DFT results

| Compound | Space group | Theory | Result |
|---|---|---|---|
| CuFeOF3 | C2/m | r²SCAN+U | max. atomic moment 3.92 μ_B; spontaneous magnetization 0.69 T; ferromagnetic stabilization energy relative to the lowest competing magnetic order -22 meV per magnetic atom |
| Rh2VSn | No. 139 | GGA-PBE | max. atomic moment 1.21 μ_B; spontaneous magnetization 0.00 T; magnitude of the spin polarisation P at the Fermi energy 0.0 %; ferromagnetic stabilization energy relative to the lowest competing magnetic order -5 meV per magnetic atom |